Calculations on Ca2YbO3 (P-3m1) (temperature: 300) with Boltzmann equation in the hybrid HSE06 yield a direction-averaged lattice thermal conductivity κ_lat at room temperature from the HSE06 phonon BTE of 7.85 W/m·K, a lattice thermal conductivity along the least conductive direction at room temperature (BTE, HSE06) of 5.09 W/m·K, a κL,max/κL,min at room temperature (HSE06, BTE) of 1.82, a phonon ⟨Γ/ω⟩ at room temperature (HSE06, BTE) of 1.88 % and an off-diagonal fraction κOD/κL at room temperature from phonon Boltzmann transport at the HSE06 level of 3.61 %.
With Boltzmann equation in the hybrid HSE06, we obtain for HgMgS2 (P-4m2, tetragonal) (temperature: 300) a direction-averaged lattice thermal conductivity κ_lat at room temperature from the HSE06 phonon BTE of 3.49 W/m·K, a lattice thermal conductivity along the least conductive direction at room temperature (BTE, HSE06) of 2.25 W/m·K, a κL,max/κL,min at room temperature (HSE06, BTE) of 1.83, a phonon ⟨Γ/ω⟩ at room temperature (HSE06, BTE) of 3.16 % and an off-diagonal fraction κOD/κL at room temperature from phonon Boltzmann transport at the HSE06 level of 2.75 %.
With Boltzmann equation in the hybrid HSE06, we obtain for Cu3PSe2S2 (C2) (temperature: 300) a direction-averaged lattice thermal conductivity κ_lat at room temperature from the HSE06 phonon BTE of 2.24 W/m·K, a lattice thermal conductivity along the least conductive direction at room temperature (BTE, HSE06) of 1.91 W/m·K, a κL,max/κL,min at room temperature (HSE06, BTE) of 1.36, a phonon ⟨Γ/ω⟩ at room temperature (HSE06, BTE) of 4.82 % and an off-diagonal fraction κOD/κL at room temperature from phonon Boltzmann transport at the HSE06 level of 5.68 %.
Calculations on PtSiSb (Pbca) (temperature: 300) with Boltzmann equation in the hybrid HSE06 (remark: k-mesh untested) yield a direction-averaged lattice thermal conductivity κ_lat at room temperature from the HSE06 phonon BTE of 18.43 W/m·K, a lattice thermal conductivity along the least conductive direction at room temperature (BTE, HSE06) of 14.32 W/m·K and a κL,max/κL,min at room temperature (HSE06, BTE) of 1.63.
With Boltzmann equation in the hybrid HSE06, we obtain for BaGeO3 (P212121, orthorhombic) (temperature: 300) a direction-averaged lattice thermal conductivity κ_lat at room temperature from the HSE06 phonon BTE of 1.27 W/m·K, a lattice thermal conductivity along the least conductive direction at room temperature (BTE, HSE06) of 1.02 W/m·K, a κL,max/κL,min at room temperature (HSE06, BTE) of 1.52, a phonon ⟨Γ/ω⟩ at room temperature (HSE06, BTE) of 4.97 % and an off-diagonal fraction κOD/κL at room temperature from phonon Boltzmann transport at the HSE06 level of 21.97 %.
With Boltzmann equation in the hybrid HSE06, we obtain for K2PdAs2 (Cmcm) (temperature: 300) a direction-averaged lattice thermal conductivity κ_lat at room temperature from the HSE06 phonon BTE of 0.693 W/m·K, a lattice thermal conductivity along the least conductive direction at room temperature (BTE, HSE06) of 0.61 W/m·K, a κL,max/κL,min at room temperature (HSE06, BTE) of 1.36, a phonon ⟨Γ/ω⟩ at room temperature (HSE06, BTE) of 5.18 % and an off-diagonal fraction κOD/κL at room temperature from phonon Boltzmann transport at the HSE06 level of 14.89 %.
With Boltzmann equation in the hybrid HSE06, we obtain for TbMoO4F (P21/c) (temperature: 300) a direction-averaged lattice thermal conductivity κ_lat at room temperature from the HSE06 phonon BTE of 2.37 W/m·K, a lattice thermal conductivity along the least conductive direction at room temperature (BTE, HSE06) of 2.17 W/m·K, a κL,max/κL,min at room temperature (HSE06, BTE) of 1.23, a phonon ⟨Γ/ω⟩ at room temperature (HSE06, BTE) of 2.93 % and an off-diagonal fraction κOD/κL at room temperature from phonon Boltzmann transport at the HSE06 level of 14.60 %.
With Boltzmann equation in the hybrid HSE06, we obtain for inverse trirutile WCr2O6 (P42/mnm, tetragonal) (temperature: 300) (remark: without scattering by spins) a direction-averaged lattice thermal conductivity κ_lat at room temperature from the HSE06 phonon BTE of 24.93 W/m·K, a lattice thermal conductivity along the least conductive direction at room temperature (BTE, HSE06) of 24.59 W/m·K and a κL,max/κL,min at room temperature (HSE06, BTE) of 1.04.
With Boltzmann equation in the hybrid HSE06, we obtain for Sc2SeO6 (P212121, orthorhombic) (temperature: 300) a direction-averaged lattice thermal conductivity κ_lat at room temperature from the HSE06 phonon BTE of 2.87 W/m·K, a lattice thermal conductivity along the least conductive direction at room temperature (BTE, HSE06) of 2.65 W/m·K, a κL,max/κL,min at room temperature (HSE06, BTE) of 1.14, a phonon ⟨Γ/ω⟩ at room temperature (HSE06, BTE) of 2.13 % and an off-diagonal fraction κOD/κL at room temperature from phonon Boltzmann transport at the HSE06 level of 19.81 %.
Calculations on Ca2Ge3O8 (C2/m, monoclinic) (temperature: 300) with Boltzmann equation in the hybrid HSE06 yield a direction-averaged lattice thermal conductivity κ_lat at room temperature from the HSE06 phonon BTE of 7.53 W/m·K, a lattice thermal conductivity along the least conductive direction at room temperature (BTE, HSE06) of 6.19 W/m·K, a κL,max/κL,min at room temperature (HSE06, BTE) of 1.59, a phonon ⟨Γ/ω⟩ at room temperature (HSE06, BTE) of 2.51 % and an off-diagonal fraction κOD/κL at room temperature from phonon Boltzmann transport at the HSE06 level of 6.48 %.
With Boltzmann equation in the hybrid HSE06, we obtain for BeHgTe2 (I-42d, tetragonal) (temperature: 300) a direction-averaged lattice thermal conductivity κ_lat at room temperature from the HSE06 phonon BTE of 2.31 W/m·K, a lattice thermal conductivity along the least conductive direction at room temperature (BTE, HSE06) of 2.17 W/m·K, a κL,max/κL,min at room temperature (HSE06, BTE) of 1.10, a phonon ⟨Γ/ω⟩ at room temperature (HSE06, BTE) of 1.90 % and an off-diagonal fraction κOD/κL at room temperature from phonon Boltzmann transport at the HSE06 level of 3.00 %.
With Boltzmann equation in the hybrid HSE06, we obtain for BeHgSi2As4 (I-4) (temperature: 300) a direction-averaged lattice thermal conductivity κ_lat at room temperature from the HSE06 phonon BTE of 10.71 W/m·K, a lattice thermal conductivity along the least conductive direction at room temperature (BTE, HSE06) of 9.27 W/m·K, a κL,max/κL,min at room temperature (HSE06, BTE) of 1.23 and a phonon ⟨Γ/ω⟩ at room temperature (HSE06, BTE) of 0.66 %.
Calculations on T2-Al2MgC2 (temperature: 300) with Boltzmann equation in the hybrid HSE06 yield a direction-averaged lattice thermal conductivity κ_lat at room temperature from the HSE06 phonon BTE of 20.13 W/m·K, a lattice thermal conductivity along the least conductive direction at room temperature (BTE, HSE06) of 15.04 W/m·K, a κL,max/κL,min at room temperature (HSE06, BTE) of 1.51, a phonon ⟨Γ/ω⟩ at room temperature (HSE06, BTE) of 1.42 % and an off-diagonal fraction κOD/κL at room temperature from phonon Boltzmann transport at the HSE06 level of 1.98 %.
With Boltzmann equation in the hybrid HSE06, we obtain for Ca2Sn3O8 (C2/m) (temperature: 300) a direction-averaged lattice thermal conductivity κ_lat at room temperature from the HSE06 phonon BTE of 10.24 W/m·K, a lattice thermal conductivity along the least conductive direction at room temperature (BTE, HSE06) of 6.93 W/m·K, a κL,max/κL,min at room temperature (HSE06, BTE) of 1.82, a phonon ⟨Γ/ω⟩ at room temperature (HSE06, BTE) of 1.33 % and an off-diagonal fraction κOD/κL at room temperature from phonon Boltzmann transport at the HSE06 level of 2.73 %.
Calculations on wadeite-type TiRb2Si3O9 (temperature: 300) with Boltzmann equation in the hybrid HSE06 yield a direction-averaged lattice thermal conductivity κ_lat at room temperature from the HSE06 phonon BTE of 2.57 W/m·K, a smallest eigenvalue of the HSE06 κl tensor at room temperature of 2.24 W/m·K, a κL,max/κL,min at room temperature (HSE06, BTE) of 1.44, a phonon ⟨Γ/ω⟩ at room temperature (HSE06, BTE) of 2.47 % and an off-diagonal fraction κOD/κL at room temperature from phonon Boltzmann transport at the HSE06 level of 21.96 %.
With Boltzmann equation in the hybrid HSE06, we obtain for Ni2MgF6 (P-31m, trigonal) (temperature: 300) (remark: without scattering by spins) a direction-averaged lattice thermal conductivity κ_lat at room temperature from the HSE06 phonon BTE of 9.40 W/m·K, a lattice thermal conductivity along the least conductive direction at room temperature (BTE, HSE06) of 7.92 W/m·K and a κL,max/κL,min at room temperature (HSE06, BTE) of 1.28.
With Boltzmann equation in the hybrid HSE06+D3, we obtain for Si2Se (Cmcm, orthorhombic) (temperature: 300) a direction-averaged lattice thermal conductivity κ_lat at room temperature from the HSE06 phonon BTE of 18.67 W/m·K, a lattice thermal conductivity along the least conductive direction at room temperature (BTE, HSE06) of 2.34 W/m·K, a κL,max/κL,min at room temperature (HSE06, BTE) of 11.48, a phonon ⟨Γ/ω⟩ at room temperature (HSE06, BTE) of 0.70 % and an off-diagonal fraction κOD/κL at room temperature from phonon Boltzmann transport at the HSE06 level of 0.36 %.
With Boltzmann equation in the hybrid HSE06+D3, we obtain for SnGd2I2 (P-3m1, trigonal) (temperature: 300) (remark: without scattering by electrons or spins, k-mesh untested) a direction-averaged lattice thermal conductivity κ_lat at room temperature from the HSE06 phonon BTE of 3.66 W/m·K, a lattice thermal conductivity along the least conductive direction at room temperature (BTE, HSE06) of 1.21 W/m·K and a κL,max/κL,min at room temperature (HSE06, BTE) of 4.04.
With Boltzmann equation in the hybrid HSE06, we obtain for Zn4KSbO7 (P63mc, hexagonal) (temperature: 300) a direction-averaged lattice thermal conductivity κ_lat at room temperature from the HSE06 phonon BTE of 5.77 W/m·K, a lattice thermal conductivity along the least conductive direction at room temperature (BTE, HSE06) of 5.40 W/m·K, a κL,max/κL,min at room temperature (HSE06, BTE) of 1.10, a phonon ⟨Γ/ω⟩ at room temperature (HSE06, BTE) of 2.03 % and an off-diagonal fraction κOD/κL at room temperature from phonon Boltzmann transport at the HSE06 level of 6.98 %.
With Boltzmann equation in the hybrid HSE06, we obtain for ZnCa2N2 (I4/mmm, tetragonal) (temperature: 300) a direction-averaged lattice thermal conductivity κ_lat at room temperature from the HSE06 phonon BTE of 11.49 W/m·K, a lattice thermal conductivity along the least conductive direction at room temperature (BTE, HSE06) of 10.32 W/m·K, a κL,max/κL,min at room temperature (HSE06, BTE) of 1.34, a phonon ⟨Γ/ω⟩ at room temperature (HSE06, BTE) of 1.55 % and an off-diagonal fraction κOD/κL at room temperature from phonon Boltzmann transport at the HSE06 level of 1.86 %.
With Boltzmann equation in the hybrid HSE06, we obtain for γ-Ca2SiO4 (temperature: 300) a direction-averaged lattice thermal conductivity κ_lat at room temperature from the HSE06 phonon BTE of 6.90 W/m·K, a lattice thermal conductivity along the least conductive direction at room temperature (BTE, HSE06) of 4.99 W/m·K, a κL,max/κL,min at room temperature (HSE06, BTE) of 1.66, a phonon ⟨Γ/ω⟩ at room temperature (HSE06, BTE) of 1.48 % and an off-diagonal fraction κOD/κL at room temperature from phonon Boltzmann transport at the HSE06 level of 6.00 %.
Calculations on CuLiO (I4/mmm, tetragonal) (temperature: 300) with Boltzmann equation in the hybrid HSE06 yield a direction-averaged lattice thermal conductivity κ_lat at room temperature from the HSE06 phonon BTE of 7.06 W/m·K, a lattice thermal conductivity along the least conductive direction at room temperature (BTE, HSE06) of 6.05 W/m·K, a κL,max/κL,min at room temperature (HSE06, BTE) of 1.25, a phonon ⟨Γ/ω⟩ at room temperature (HSE06, BTE) of 2.71 % and an off-diagonal fraction κOD/κL at room temperature from phonon Boltzmann transport at the HSE06 level of 4.36 %.
With Boltzmann equation in the hybrid HSE06, we obtain for GaInZnTe4 (I-4, tetragonal) (temperature: 300) a direction-averaged lattice thermal conductivity κ_lat at room temperature from the HSE06 phonon BTE of 4.24 W/m·K, a lattice thermal conductivity along the least conductive direction at room temperature (BTE, HSE06) of 4.09 W/m·K, a κL,max/κL,min at room temperature (HSE06, BTE) of 1.06, a phonon ⟨Γ/ω⟩ at room temperature (HSE06, BTE) of 0.90 % and an off-diagonal fraction κOD/κL at room temperature from phonon Boltzmann transport at the HSE06 level of 1.00 %.
With Boltzmann equation in the hybrid HSE06, we obtain for ZnAlAsS (Pmn21) (temperature: 300, grain: 20) a direction-averaged lattice thermal conductivity κ_lat at room temperature from the HSE06 phonon BTE of 17.25 W/m·K, a lattice thermal conductivity along the least conductive direction at room temperature (BTE, HSE06) of 16.82 W/m·K, a κL,max/κL,min at room temperature (HSE06, BTE) of 1.06, a phonon ⟨Γ/ω⟩ at room temperature (HSE06, BTE) of 0.99 %, an off-diagonal fraction κOD/κL at room temperature from phonon Boltzmann transport at the HSE06 level of 0.48 % and an isotropically averaged κph for 20 nm grains at room temperature at the HSE06 level of 3.027 W/m·K.